At the ωB97M-V//r²SCAN+rVV10 level, tris(acetylacetonato)iridium adsorbed on a full inhibitor layer of (dimethylamino)trimethylsilane (bound by SiMe3(NMe2) + H* → SiC3H9* + C2H7N; 2.8 per nm²), less one molecule per cell, on amorphous SiO$_{2}$ with 4.1 OH per 100 Å² of surface (1.45 nm² surface unit cell) (remark: not checked against measurements; one patch of a glass that a learned potential made; the slab has a lower form) shows a molecular adsorption energy (negative if bound) of -0.93 eV.